Zr3Si21N32 in P-6; DFT (r2SCAN); compression modulus: 213 GPa
intermetallic TiPd2Be in Fm-3m, (110) surface plane; DFT (r2SCAN); γ_surf: 1.67 J m-2
nickel cobalt gallium oxide (Ni4Co4Ga3O16) in P-4m2; DFT (r2SCAN); compression modulus: 190 GPa
In6PtPd4Ni13N4 in Pmm2, (001) surface plane; DFT (r2SCAN); γ_surf: 0.79 J m-2
strontium bismuth aluminum oxide (Sr2BiAlO6) in P21/c, (110) surface plane, against: water; band alignment in G0W0 (on r²SCAN's bands) (remark: from the mean of two faces 1.9 eV apart; about 1.7 eV less on a face of like energy; a learned potential puts a cut that couldn't be used 0.31 J/m² lower); conduction-band margin for H₂ generation at pH 7 from one-shot GW: 0.53 eV; limiting driving force for water splitting at pH 7 on the most stable surface (G0W0): 0.53 eV
terbium zirconium nitride (Tb4Zr2N5) in P-3m1, (0001) surface plane; DFT (r2SCAN); γ_surf: 1.09 J m-2
titanium molybdenum germanide (TiMoGe4) in P6222; DFT (r2SCAN); modulus of rigidity: 112 GPa; tensile modulus: 269 GPa
BaGeB2O6 in R-3; r²SCAN+rVV10; volume per atom: 11.6 Å³/atom
magnesium scandium indium sulfide (Mg4Sc5In3S16) in P2; an optimally tuned hybrid with spin-orbit coupling; computed bandgap: 3.50 eV
Mn2GeO6 in P-31m; DFT (r2SCAN); net magnetic moment μ: 0.00 μB/atom
intermetallic Sc6Os6InGa16 in Fm-3m; DFT (r2SCAN); D_calc: 8.98 g/cm^3; energy above the lowest-energy combination of other phases: 28 meV per atom; E_coh per atom: 4.64 eV per atom; DOS at the Fermi level: 0.42 per eV per atom
Ba3V2O8 in R-3m; r²SCAN+U; D_calc: 5.16 g/cm^3; energy above the lowest-energy combination of other phases: -140 meV per atom [experimental value: density = 5.14 g/cm³ (hexagonal, 298 K)]
dysprosium platinum oxide (Dy2Pt2O7) in P21; hybrid DFT (HSE06) (remark: 4f levels left out); computed bandgap: 1.72 eV
LiCdZn7GaSe8S2 in P2/m; r²SCAN+rVV10; formation enthalpy: -0.85 eV per atom
cobalt nickel beryllium silicide (Co3NiBe2Si2) in Pn-3m; DFT (r2SCAN); compression modulus: 218 GPa
SrGe2B2O8 in Pnma; DFT (r2SCAN); energy gain upon hole self-trapping: 1.08 eV; energy of the self-trapped hole level above the valence band maximum: 2.42 eV